ordered GaAs0.4Sb0.6(1 0 0) surface (space group I-4m2), 8.4 Å thick film
functional: HSE06 hybrid DFT
ionization energy: 4.9 eV

ZnPbO2 (space group P4mm), two-dimensional crystal, 1 monolayer
functional: r²SCAN+rVV10
remark: doubtful
ionization energy: 3.9 eV

CsScMnBr6 (space group P312), (11-20) surface, 3.4 Å film
functional: HSE06 hybrid DFT
ionization energy: 6.9 eV

Li4SrAs2 (space group R-3m), (11-20) surface, 8.7 Å film
functional: HISS
ionization energy: 4.2 eV

In2S3 (space group P21/m), (010) surface, 13.6 Å film
functional: r2SCAN meta-GGA
ionization energy: 6.1 eV

RbNaS (space group P4/nmm), (100) surface, 7.0 Å film
functional: r2SCAN meta-GGA
ionization energy: 3.8 eV

BiIrO4, (001) surface slab, ~7 Å thick, indexed on the ordered crystal's axes, outermost Bi replaced by P
functional: DFT (PBEsol)
ionization energy: 7.0 eV

PtTeCl2 (space group P-1), two-dimensional crystal, 2 layers thick
functional: r²SCAN+rVV10
ionization energy: 7.1 eV

AgBa2SbO6(1 0 0) surface (space group I4/m), 5.6 Å thick film
functional: r²SCAN+D4
ionization energy: 5.5 eV

LiCsTeCl6(11-20) surface (space group P312), 6.6 Å thick film
functional: DFT (PBEsol)
ionization energy: 6.5 eV

PtS2Cl2 (space group C2/m), two-dimensional crystal, 4 layers thick
functional: r²SCAN+D3(BJ)
ionization energy: 7.1 eV

TaInBaO5, (110) surface slab, ~11 Å thick, indexed on the ordered crystal's axes, outermost Ba replaced by Ca
functional: HSE06 hybrid DFT
ionization energy: 7.4 eV